Calculated properties

r²SCAN+rVV10 run on clean GaP(001)-2×4 reconstruction with mixed dimers, reaction Sb(CH3)3(g) → Sb(CH3)2* + CH3* (dissociative adsorption; Sb(CH3)2 goes to the P atom and CH3 to the Ga atom) at the two atoms of one dimer (bare Ga and bare P), calculated in a cell of 2.36 square nanometers (remark: charges from the smooth valence density) finished: Bader charge on the reacting Ga atom in the transition state = 0.27 e, Bader charge on the reacting P atom in the transition state = -0.77 e, Bader charge on the reacting Sb atom in the transition state = 1.07 e, Bader charge on the reacting C atom in the transition state = -0.37 e
r²SCAN+rVV10 run on (010)-oriented β-Ga2O3 with a hydroxylated surface, 5.8 terminal and 5.8 bridge-bonded OH per nm², reaction O-Sn(NMe2)3* + H2O → O-Sn(NMe2)2(OH)* + HNMe2 (co-reactant's ligand exchange; following O-H* + Sn(NMe2)4 → O-Sn(NMe2)3* + HNMe2; the grafted Sn is bonded to one O and one OH of the surface), cell cross-section 1.37 nm² parallel to the surface (remark: the reference surface relaxed to a lower form; the saddle may be that of another motion) finished: Bader charge of the reacting Ga atom at the transition state = 1.99 e, Bader charge of the reacting Sn atom at the transition state = 2.38 e, Bader charge of the reacting N atom at the transition state = -1.26 e
r²SCAN+rVV10 run on otherwise clean GaAs(111)A (2×2), reaction Cl* + H* → HCl(g) (recombinative desorption) at two bonded surface atoms (Ga-Cl and As-H), cell cross-section 1.66 nm² parallel to the surface finished: Bader charge of the reacting Ga atom at the transition state = 0.81 e, Bader charge of the reacting As atom at the transition state = -0.59 e, Bader charge of the reacting H atom at the transition state = 0.20 e, Bader charge of the reacting Cl atom at the transition state = -0.53 e